α-cristobalite SiO<sub>2</sub>(101) slab bearing 4.9 single silanols (≡Si-OH) per square nanometer of surface, band of the bend of OH bonded to Si (mixed with the motion of the slab's own bonds; 2 modes per cell) at the reacting site after the step O-MoCl4* + BEt3 → O-MoEtCl3* + BEt2Cl (earlier: MoCl5 binds at O-H and loses Cl as HCl), in-plane cell area of 1.6 nm² by GGA-PBEsol (remark: such values missed their lab check in r2SCAN+rVV10; the product may have lower forms; less sure, as it couples to atoms that were held) → mean harmonic wavenumber weighted by IR intensity 857 1/cm